Computed values

Compound  Symmetry  System  Functional  Remark  Result
Si40C44H60 model of a-SiC:H at 42 at% H  -  one Ar atom  transition-state theory on r2SCAN+rVV10  not checked against measurements; the glass is a bond-switching model; uncertain by an order of magnitude or more; a real film may be far more permeable; in some cells the top is approximate, as no saddle converged  log10 of the permeability coefficient in mol/(m·s·Pa) at infinite dilution and 25 °C, median over 5 simulation cells -52.0; log10 of the permeability coefficient in mol/(m·s·Pa) at infinite dilution and 200 °C, median over 5 simulation cells -38.0; log10 of the permeability coefficient in mol/(m·s·Pa) at infinite dilution and 400 °C, median over 5 simulation cells -30.9
C  Fd-3m  interstitial B atom (B_i), in the lowest form on its migration path  r2SCAN  a rival form or path lies close; this method missed its lab check  lowest principal value of the defect elastic dipole, q = +1, Fermi energy at the valence-band maximum (expansion positive) 15.2 eV; intermediate principal value of the elastic dipole tensor (positive = expansive) for charge state +1, Fermi level at the VBM 24.2 eV; highest principal component of the elastic dipole tensor, P_max (charge state +1, Fermi level at the valence band maximum, positive for expansion of the host) 57.4 eV
amorphous InGaZnO4  -  O atom (bonded to 4 In at 2.09 to 2.32 Å), defect-free, quenched sample 8  HSE06 on r2SCAN geometries  such values missed their lab check; a learned potential made the glass  nuclear quadrupole coupling constant C_Q of ¹⁷O -2.07 MHz
intermediate in the aqueous cleavage of the Ga-N bond of [Ga(OH)3-NH2]⁻ (a cluster model of GaN in an alkali) by H2O2 (keeping its O-O bond)  -  3 further explicit waters, etchant at 1 mol/L, a path on which the metal first binds the new group; at this point: with the bond whole and a new group other than water on the metal  ωB97M-V/SMD//B3LYP-D4  -  Wiberg bond index of the Ga–N bond to the leaving group 0.37; charge of the central Ga in Knizia's intrinsic atomic orbital scheme 1.26 e; leaving-nitrogen IAO charge -0.77 e
amorphous In-Zn oxide (In:Zn = 2:1)  -  O atom (bonded to 2 In and 1 Zn; 3.29 Å from the defect) at interstitial H (charge -1; as H on metal; nearest metals In at 1.9 Å, In at 2.1 Å, In at 3.6 Å, In at 3.7 Å and In at 3.8 Å)  r2SCAN  not checked against measurements; a learned potential made the glass; usually not the lowest form at this charge; without the cell's charged background, about 0.2 eV higher per unit of positive charge; with the core hole its sign may differ  initial-state ΔBE(O 1s) vs. the O mean in the defect-free film -0.53 eV; O 1s binding energy shift in the initial-state approximation, relative to the same atom without the defect -0.09 eV
CCHCHC on the (321) surface of molybdenum  -  -  rev-vdW-DF2  -  closest C(ads)–Mo(surf) contact 2.12 Å; d(C–C) in the adsorbate 1.45 Å; C-H bond length of the adsorbed species 1.10 Å
neutral F atom interacting with a neutral Ta atom in vacuum  -  lowest electronic state found, relative to the separate atoms  scalar-relativistic ωB97M-V  not checked against measurements  pair interaction energy at an interatomic distance of 0.5 Å 952.3 eV; pair interaction energy at an interatomic distance of 0.6 Å 516.9 eV; pair interaction energy at an interatomic distance of 0.7 Å 286.7 eV
Pt2Si  I4/mmm  Pt self-interstitial (Pt_i), in an open site, not as a dumbbell, lowest such form found  PBEsol + dilute-defect thermodynamics with r2SCAN vibrations  not checked against measurements  log10 ceq (per lattice site) at 400 °C, stoichiometric composition -15.9; lg cd at thermal equilibrium, 400 °C, +0.2 at.% Pt off stoichiometry, cd per lattice site -12.0; lg cd at thermal equilibrium, 400 °C, +0.2 at.% Si off stoichiometry, cd per lattice site -21.6
a-In-Zn-O (In:Zn = 1:5) containing an O_i defect  -  at a site where it rests at charge 0 as a peroxide ion, with O bonded to Zn at 1.96 Å, Zn at 2.01 Å, Zn at 2.17 Å, and O bonded to Zn at 2.05 Å, In at 2.20 Å, Fermi level at the conduction band minimum, against ½O2  HSE06  a learned potential made the glass; not checked against measurements, and a related check on crystals missed; one site in one model  formation energy of the defect in the 0 charge state 1.14 eV; formation energy of the defect in the -2 charge state -0.02 eV
amorphous SiO2 with 4.1 OH per nm²  -  reaction O-[C5H13O2Si]* + Hf(NEtMe)4 → O-Hf(NEtMe)3* + [C5H13O2Si]NEtMe (Hf(NEtMe)4 = tetrakis(ethylmethylamido)hafnium) at a full inhibitor layer of trimethoxy(propyl)silane (bound by Si(nPr)(OMe)3 + H* → SiC5H13O2* + CH4O; 2.8 per nm²), less one molecule per cell,, 1.45 nm² cell, gas at 10 Pa  transition-state theory on r2SCAN+rVV10  not checked against measurements; crowded by its periodic images; one patch of a glass that a learned potential made; the slab has a lower form; with estimated vibrations  log10(net TOF / s⁻¹) at 150 °C, without competing reactions -22.6; log10(net TOF / s⁻¹) at 250 °C, without competing reactions -19.8; log10(net TOF / s⁻¹) at 350 °C, without competing reactions -17.8
the gas-phase dissociative electron attachment e⁻ + SiHClI → SiHI + Cl⁻  -  -  CCSD(T)//ωB97X-D3(BJ)  not checked against measurements  0 K thermochemical threshold energy -0.28 eV
elementary step SiH2Cl2* + * → SiHCl2* + H* on Mo5Si3(110) with Si termination  -  -  optB88-vdW//rev-vdW-DF2  not checked against measurements  ΔE of reaction with adsorbates at infinite separation -0.81 eV